First-principles data

When LiCdWF8 (I-4) is calculated with r²SCAN+U, the mean Bader basin volume (Li) is 3.1 Å³, the mean Bader basin volume (Cd) is 13.4 Å³, the mean Bader basin volume (W) is 8.9 Å³ and the mean Bader basin volume (F) is 13.2 Å³.

We ran r²SCAN on V2CrCoIr2Al2 (P-4m2) and found that its mean Bader basin volume (V) is 9.4 Å³, its mean Bader basin volume (Cr) is 12.1 Å³, its mean Bader basin volume (Co) is 13.5 Å³, its mean Bader basin volume (Ir) is 25.1 Å³ and its mean Bader basin volume (Al) is 5.2 Å³.

We ran r²SCAN+U on Cu2Co(AsO4)2 (P-1) and found that its mean Bader basin volume (Cu) is 10.1 Å³, its mean Bader basin volume (Co) is 11.4 Å³, its mean Bader basin volume (As) is 7.5 Å³ and its mean Bader basin volume (O) is 13.5 Å³.

When AuCr2HS4 (P-6m2) is calculated with r²SCAN, the mean Bader basin volume (Au) is 25.8 Å³, the mean Bader basin volume (Cr) is 9.6 Å³, the mean Bader basin volume (H) is 4.1 Å³ and the mean Bader basin volume (S) is 22.9 Å³.

When Ba6Co6O16F (Cm) is calculated with r²SCAN+U, the mean Bader basin volume (Ba) is 22.5 Å³, the mean Bader basin volume (Co) is 7.8 Å³, the mean Bader basin volume (O) is 12.7 Å³ and the mean Bader basin volume (F) is 17.1 Å³.

When K3NpSn2Se6 (C2/m) is calculated with r²SCAN+rVV10, the mean Bader basin volume (K) is 21.6 Å³, the mean Bader basin volume (Np) is 20.6 Å³, the mean Bader basin volume (Sn) is 22.5 Å³ and the mean Bader basin volume (Se) is 36.8 Å³.

We ran r²SCAN on RaZn2P2 (I4/mmm) and found that its mean Bader basin volume (Ra) is 29.7 Å³, its mean Bader basin volume (Zn) is 13.5 Å³ and its mean Bader basin volume (P) is 27.0 Å³.

We ran r²SCAN on Ca2Pd4Ga3Sn (P-4m2) and found that its mean Bader basin volume (Ca) is 14.3 Å³, its mean Bader basin volume (Pd) is 23.5 Å³, its mean Bader basin volume (Ga) is 17.2 Å³ and its mean Bader basin volume (Sn) is 22.4 Å³.